Computed values

amorphous SiO2 with 4.1 OH per nm², reaction O-H* + Hf(NO3)4 → O-Hf(NO3)3* + HNO3 at a full inhibitor layer of (dimethylamino)trimethylsilane (bound by SiMe3(NMe2) + H* → SiC3H9* + C2H7N; 2.8 per nm²), less one molecule per cell,, 1.45 nm² cell; r²SCAN+rVV10 (remark: one patch of a glass that a learned potential made; the slab has a lower form); transition-state H-O distance of the reacting pairs, shorter of the two: 1.18 Å; longer reacting H–O bond distance at the saddle point: 1.24 Å; reacting Hf-O distance at the transition state, shortest of 3: 2.18 Å; largest of 3 reacting Hf–O interatomic distances at the saddle point: 3.47 Å